Computed values

compound	system	theory	remark	Ti 2p3/2 XPS peak position on a Fermi-referenced binding-energy scale calibrated with one measured line [eV]
clean TiN(100) slab	surface Ti atom (bonded to 5 N, and to O of the adsorbate; 0.1 Å above the adsorbate-free surface's top heavy atom; one of 2 alike) beside the adsorbed product of the step MoO2Cl* → MoO2* + Cl* (earlier: MoO2Cl2 dissociates at its bond to Cl), surface concentration Γ = 0.86 nm⁻²	PBEsol ΔSCF on r²SCAN+rVV10 geometries	its lab check passed, but had no case like this; its calibration, in a metal, may not carry over; the product may have lower forms	455.14